Task: estimate the DFT (PBEsol) result for YTaGa in P4/nmm (remark: without LO-TO splitting).
Answer: highest phonon wavenumber at q = 0 (without LO–TO splitting) 206 1/cm

Q: What does DFT (PBEsol) give for NaYBi2O6 in R3?
A: The formation enthalpy is -1.79 eV/atom.

Q: What does DFT (PBEsol) give for InGa2Bi3 in I-4m2?
A: The average volume per atom is 33.8 Å³ per atom.

Task: estimate the vdW-DF result for MgAgAlTe₃ in Cm.
Answer: CBM effective mass 0.14 mₑ

Task: estimate the DFT (r2SCAN) result for FeNbO4 in Cmmm (remark: not the ground state; without LO-TO splitting).
Answer: highest phonon wavenumber at q = 0 (without LO–TO splitting) 788 1/cm
In the lab, FeNbO4 (monoclinic, P2/c) shows a highest zone-centre phonon of 818 cm⁻¹ (Ag, highest Raman-active mode, Raman spectroscopy).

Task: estimate the DFT (PBEsol) result for Ti3ZnGa3Ge2 in P-62m (on the lattice of Sc3ZnGa3Ge2).
Answer: N(E) within ~0.2 eV of EF 0.807 states/eV per atom

Q: What does DFT (LDA) give for NaSbS₂ in Pm (remark: doubtful: it includes the strain energy of another functional's geometry)?
A: The formation enthalpy is -0.75 eV/atom.

Q: What does PBEsol+DMFT give for BaTiP₂ in R3̄m?
A: The maximum dynamically screened moment of a d shell in the paramagnetic state is 0.000 μB, the maximum instantaneous local moment of a d shell is 1.474 μB and the mass enhancement factor is 1.055.